formula; space group; system; method; remark; scalar surface stress ½ Tr f (positive if tensile) [N/m]
chalcopyrite InGaP2(101) slab; I-42d, No. 122; terminated by a half-occupied layer of P over In; DFT (r2SCAN); -; 1.8
Y6Si2TeSe3(001) slab; C2/m, No. 12; terminated by a half-occupied layer of Te over Y; r2SCAN+rVV10; -; 0.8
YMoB4(211) slab; Pbam, No. 55; terminated by YMoB4 over YMoB4; DFT (r2SCAN); -; 2.1
Ba2CuSi2O7(001) slab; P-421m, No. 113; terminated by 2 Ba over 2 O; DFT (r2SCAN); -; -0.6
Eu2PdH4(100) slab; Pnma, No. 62; terminated by a half-occupied layer of Eu2H2 over Eu, 3 H, Pd, Pd, 3 H, Eu and Eu2H2; DFT (r2SCAN); The ionisation energy lies outside the usual range, so it may be wrong; 1.0
Ba3P3N7; P2/c; (100) surface, ending in half a plane of Ba over N; DFT (r2SCAN); -; 1.4
Bi3InMo2O12; C2/c; (100) surface, ending in O over O and Mo; DFT (r2SCAN); -; 0.9
Sr2Ir(OH)8(100) slab; P21/c, No. 14; terminated by H (out of OH) over O, H, O (out of OH) and Sr; DFT (r2SCAN); -; 0.1